formula; space group; case; theory; remark; result
4H-SiC; P63mc; Si on C's site, on the quasi-cubic site of C, net spin 1 μB at charge +1 and 0 μB at charge 0; DD-r²SCAN + one-dimensional multiphonon theory with HSE06 coupling; "from an extrapolated curve; near or past the s-wave limit, so it only shows fast capture; such values missed their lab check badly, and real capture can be far faster"; direct nonradiative multiphonon hole capture cross section at T = 300 K, initial charge state 0 3.2e-14 cm²
wurtzite GaN; P63mc; Ge on N's site, net spin 1 μB at charge +4 and 2 μB at charge +3, in a metastable form at charge +4; DD-r²SCAN + one-dimensional multiphonon theory with HSE06 coupling; "it has rearranged away from the named sites; one charge is never the lowest (negative U); the same atoms are lower as another defect; the spin is unsure; one vibration describes it poorly; the repulsion is overstated; such values missed their lab check badly, and real capture can be far faster"; direct nonradiative multiphonon hole capture cross section at T = 300 K, initial charge state +3 4.2e-22 cm²
monoclinic hafnium oxide; No. 14; interstitial gold, μ_tot(q = +1) = 0 μB, μ_tot(q = 0) = 1 μB; HSE06 + one-dimensional multiphonon theory; "one charge is never the lowest (negative U); from an extrapolated curve; near or past the s-wave limit, so it only shows fast capture; such values missed their lab check badly, and real capture can be far faster"; "direct nonradiative multiphonon electron capture cross section at T = 300 K, initial charge state +1 1.3e-13 cm²; direct nonradiative multiphonon electron capture cross section at T = 150 K, initial charge state +1 2e-13 cm²; direct nonradiative multiphonon electron capture cross section at T = 450 K, initial charge state +1 1.1e-13 cm²; electron capture coefficient C_n at 300 K by direct multiphonon capture, initial charge state +1 1.2e-06 cm³/s; E_a of the electron capture cross section around 300 K, defect initially in charge state +1 -0.01 eV"
β-silicon nitride; No. 176; platinum on the silicon site, μ_tot(q = +1) = 1 μB, μ_tot(q = 0) = 0 μB; DD-r²SCAN + one-dimensional multiphonon theory with HSE06 coupling; "a lower electronic state was found; depends on where the coupling is taken; such values missed their lab check badly, and real capture can be far faster"; direct nonradiative multiphonon hole capture cross section at T = 300 K, initial charge state 0 3.8e-17 cm²